DFT results

r²SCAN+rVV10 predicts that a surface Ga atom (bonded to 3 N, and to C of the adsorbate; 0.2 Å above the adsorbate-free surface's top heavy atom) beside reacted AlMe2Cl (split into CH3AlCl (on Ga and N) and CH3 (on Ga)) on clean GaN(101̄0) (1.01 nm⁻² coverage) (remark: other products may be lower) has a length of the shortest gallium–nitrogen bond of 1.99 Å, a largest bond length d(Ga–N) of 2.02 Å and a length of the Ga-C bond to the adsorbed species of 1.97 Å.

r²SCAN+rVV10 predicts that a Ga atom (bonded to 3 N, and to O of the surface) of intact adsorbed Ga(NMe2)3 on hydroxylated α-Al₂O₃(0001) surface with 15.3 bridging OH groups per nm² (0.73 nm⁻² coverage) has a length of the shortest gallium–nitrogen bond of 1.90 Å, a largest bond length d(Ga–N) of 1.92 Å, a gallium–oxygen bond distance to the surface of 2.04 Å and a Δz above the uppermost heavy atom of the adsorbate-free surface of 2.2 Å.